Computed values

F₅KZr (Immm) by r2SCAN+D3(BJ)-ATM (remark: without LO-TO splitting) -> highest optical phonon frequency at Γ 601 cm^-1
Mo₂Ru₃ (I4/mmm) by PET-OMat-S (machine-learned potential) (remark: without LO-TO splitting) -> highest optical phonon frequency at Γ 255 cm^-1